rhombohedral Sb₂InGaS₆ (space group R3, rhombohedral) / WC / electron band mass: 1.15 m_0
monoclinic Na₂In₂S₃Se (space group C2, monoclinic) / r2SCAN+SOC / electron band mass: 0.28 m_0
triclinic Sc₄Al₃GaO₁₂ (space group P1̄, triclinic) / r2SCAN+rVV10 / electron band mass: 3.41 m_0
trigonal Pb₂CdSSe₂ (space group P3̄m1, trigonal) / HSE / electron band mass: 0.17 m_0